Calculated properties

[r2SCAN+D3(BJ)] TiSn3Se8 (space group P2/m): lowest optical phonon frequency at Γ (imaginary shown as negative) = -87.82 cm^-1